At the PBEsol level, O2Sr [Pnma, No. 62] (+1.6% biaxial strain in the (001) plane, other dimensions held) shows a median energy of optical excitations of 9.487 eV, a strain energy of 3.973 meV atom⁻¹ and an average in-plane stress (tensile positive) of 2.498 GPa.
According to SCAN, Ne [Im-3m, No. 229] has a CBM effective mass of 0.76 m0. In the lab, Ne (solid, Fm-3m) shows an electron mass of 0.5 m_e (from Wannier series of CH3I impurity, impurity exciton spectra).
At the PET-MAD-S 1.6 (machine-learned potential) level, Rb2Cd2SbBi [P4mm] shows a lowest optical-branch frequency at the BZ center (negative for an imaginary mode) of 40.93 cm⁻¹.
At the r2SCAN+D3(BJ) level, AgCdS4Sb [C2, No. 5] (C2 order) (remark: doubtful: it includes the strain energy of another functional's geometry) shows a formation energy of -0.19 eV per atom.
At the HSE06 level, BiNa2S2ScSe2 [P2/m, No. 10] (+1% biaxial strain in the (001) plane) shows a lattice constant a of 7.028 Å, a lattice parameter b of 4.019 Å, a unit cell dimension c of 7.183 Å, a mass per unit volume of 4.537 g cm⁻³, a ⟨dNN⟩ of 2.765 Å and a shortest Se–neighbor distance in the first coordination shell of 2.754 Å.
At the r²SCAN level, CuNbO3 [P2_1/c, No. 14] shows a formation energy of -2.16 eV per atom.
At the r²SCAN level, C4CrMo2W [Imm2, No. 44] (Imm2 order with 67% unlike pairs) shows a mass per unit volume of 9.951 g cm⁻³, a ⟨dNN⟩ of 2.136 Å, a lattice constant a of 5.557 Å, a lattice parameter b of 5.758 Å and a unit cell dimension c of 9.926 Å.
At the rVV10 level, Br3CF3Ge [C2/m, No. 12] (at 4 GPa) shows a CBM effective mass of 1.35 m0.
At the r²SCAN level, CdGeRb4SnZn [Cm, No. 8] shows a formation energy of -0.22 eV per atom.
At the HSE06 level, Al3Nb2Ni [P6_3/mmc, No. 194] (+2.4% biaxial strain in the (10-10) plane, other dimensions held) shows a calculated energy gap of 0.00 eV.
At the HSE06 level, CoGa8Ni3Sr4 [Cm, No. 8] shows a volume per atom of 20.2 Å³/atom.
At the GLLB-SC level, TlGaF6 [R-3] shows a CBM effective mass of 0.66 m0.